Computed values

formula; symmetry; functional; G_Hill [GPa]; VRH-averaged elastic modulus E [GPa]; ν_VRH; aggregate compressional wave velocity V_P [km s⁻¹]; isotropic aggregate V_S [km s⁻¹]; elastic-constant Debye temperature T_D [K]
TlAlPAs; Cm, #8; MACE-MPA-0 (machine-learned potential); 22.11; 59.67; 0.349; 4.156; 2.001; 228.0
K2CaZrSe4; P2/m; PET-MAD-S 1.6 (machine-learned potential); 26.24; 64.25; 0.224; 4.354; 2.595; 281.7